DFT results

When a freestanding Hf0.5Zr0.5O2 membrane with (101) faces and 8 cation layers, derived from the polar oIII polymorph (Pca2_1) (polar axis c, Hf and Zr in alternate planes, at -1.5% biaxial strain, with 1 × (OH⁻ added on the positive face and H⁺ added on the negative face) per 36 Å² cell) is calculated with r²SCAN+rVV10 (remark: not checked against measurements), the surface formation energy (mean of both faces, relative to the equally strained crystal and free H2O at 0 K) is 1.41 J m-2, the energy relative to the bulk monoclinic (P21/c) phase without strain and free H2O at 0 K is 450.5 meV per cation and the excess energy of the equally strained parent bulk over the zero-strain bulk monoclinic polymorph (P21/c) is 57.9 meV per cation.

When a free-standing (111) film of 2 cation layers cut from non-polar orthorhombic (Pbcn) ZrO2 (indexed on a 5.0 × 5.6 × 5.2 Å cell, bare) is calculated with PBEsol on r²SCAN+rVV10 geometries (remark: not checked against measurements; the Pbcn crystal isn't quite a minimum; it may have no barrier to the lower form; only metastable), the surface formation energy (mean of both faces) is 1.20 J m-2, the ΔE_tot w.r.t. the bulk P21/c phase is 1065.3 meV per cation and the magnitude of the vacuum potential step across the slab is 0.00 eV.

We ran r²SCAN+rVV10 on a free-standing (201) film of 5 cation layers cut from antipolar orthorhombic (Pbca) HfO2 (indexed on a 10.0 × 5.2 × 5.0 Å cell, bare) (remark: not checked against measurements; it may have no barrier to the lower form; only metastable) and found that its surface formation energy (mean of both faces) is 1.99 J m-2, its ΔE_tot w.r.t. the bulk P21/c phase is 942.5 meV per cation, its excess energy over the most stable geometry identified for the same slab is 14 meV per cation and its magnitude of the vacuum potential step across the slab is 0.33 eV.

When a freestanding anatase-phase (I41/amd) TiO2 nanosheet with (001) faces and 8 cation layers (pristine surface) is calculated with LDA on r²SCAN+rVV10 geometries (remark: not checked against measurements), the surface formation energy (mean of both faces) is 1.33 J m-2 and the magnitude of the vacuum potential step across the slab is 0.00 eV.